Crystal  Case  Functional  Remark  log10 D_eff [cm²/s] (T = 100 °C, E_F = CBM, trapping at q = -1)  log10 D_eff [cm²/s] (T = 200 °C, E_F = CBM, trapping at q = -1)  log10 D_eff [cm²/s] (T = 300 °C, E_F = CBM, trapping at q = -1)  log10 D_eff [cm²/s] (T = 400 °C, E_F = CBM, trapping at q = -1)
low-density a-InGaZnO4 (5.53 g/cm³) with interstitial H  168-atom sample no. 7  DD-PBE0 + transition-state theory with r²SCAN prefactors  a learned potential made the glass; the activation energy is too high, to judge by measurements  -21.9  -17.4  -14.5  -12.4